HgGaAlTe3Se in No. 1 / r²SCAN / ΔE_f -0.49 eV per atom
La2GaAl2Ge in P-6m2 / PET-OMat-S (machine-learned potential) / ΔE_f -0.67 eV per atom